Calculated properties

According to PBE0-D3(BJ)//ωB97X-D3(BJ), gaseous RuF2(NH2)⁺ (triplet, cation of: amidodifluororuthenium) has an electronic energy of the quintet relative to the triplet of 0.19 eV.

According to r²SCAN-D4//ωB97X-D3(BJ), gaseous RhCl(OH)⁺ (triplet, cation of: chloro(hydroxo)rhodium) has an electronic energy of the quintet relative to the triplet of -0.01 eV.

At the ωB97M-V//ωB97X-D3(BJ) level, gaseous Co(acac)2⁻ (triplet, anion of: bis(acetylacetonato)cobalt) (remark: a ground state's spin is unsure) shows an electronic energy of the quintet relative to the triplet of 0.12 eV.

At the r²SCAN-D4//ωB97X-D3(BJ) level, gaseous RuClBr2⁺ (triplet, cation of: dibromochlororuthenium) (remark: a ground state's spin is unsure) shows an electronic energy of the quintet relative to the triplet of 0.08 eV.

According to ωB97M-V//ωB97X-D3(BJ), gaseous RuCl2(NH2)⁻ (triplet, anion of: amidodichlororuthenium) has an electronic energy of the quintet relative to the triplet of 0.21 eV.

At the r²SCAN-D4//ωB97X-D3(BJ) level, gaseous RuF(CO)⁺ (triplet, cation of: carbonylfluororuthenium) (remark: a ground state's spin is unsure) shows an electronic energy of the quintet relative to the triplet of 0.27 eV.

According to B2GP-PLYP-D3(BJ)//ωB97X-D3(BJ), gaseous ReF4⁻ (triplet, anion of: rhenium tetrafluoride) (remark: a ground state's spin is unsure) has an electronic energy of the quintet relative to the triplet of -0.02 eV.

According to PBE0-D3(BJ)//ωB97X-D3(BJ), gaseous RhOBr2⁺ (triplet, cation of: dibromooxorhodium) has an electronic energy of the quintet relative to the triplet of 1.08 eV.

According to ωB97M-V//ωB97X-D3(BJ), gaseous Ta(NH2) (name: amidotantalum) has an electronic energy of the quintet relative to the triplet of 0.51 eV.

According to PBE0-D3(BJ)//ωB97X-D3(BJ), gaseous RuI(CO)⁺ (triplet, cation of: carbonyliodoruthenium) has an electronic energy of the quintet relative to the triplet of 0.44 eV.

According to r²SCAN-D4//ωB97X-D3(BJ), gaseous ReOBr (name: bromooxorhenium) has an electronic energy of the quintet relative to the triplet of 0.24 eV.

At the ωB97M-V//ωB97X-D3(BJ) level, gaseous RhClBr⁺ (triplet, cation of: bromochlororhodium) (remark: a ground state's spin is unsure) shows an electronic energy of the quintet relative to the triplet of 0.10 eV.

According to PBE0-D3(BJ)//ωB97X-D3(BJ), gaseous RhF5 (name: rhodium pentafluoride) has an electronic energy of the quintet relative to the triplet of 0.36 eV.

According to ωB97M-V//ωB97X-D3(BJ), gaseous Ru(O)H⁺ (triplet, cation of: hydridooxoruthenium) (remark: a ground state's spin is unsure) has an electronic energy of the quintet relative to the triplet of 0.32 eV.

According to PBE0-D3(BJ)//ωB97X-D3(BJ), gaseous Ta(NEtMe) (name: (ethylmethylamido)tantalum) has an electronic energy of the quintet relative to the triplet of 0.15 eV.

According to ωB97M-V//ωB97X-D3(BJ), gaseous PtF5⁺ (triplet, cation of: platinum pentafluoride) has an electronic energy of the quintet relative to the triplet of 0.49 eV.